Simulation summary

Formula	System	Functional	Lowest Wiberg bond order from Sb to F	Highest Wiberg bond order from Sb to F	Wiberg bond order from Sb to oxo	Wiberg bond order from Sb to hydroxide
aqueous [SbOF4(OH)]²⁻	octahedral, singlet	ωB97M-V/SMD//B3LYP-D4 with no outer waters	0.43	0.44	0.98	0.58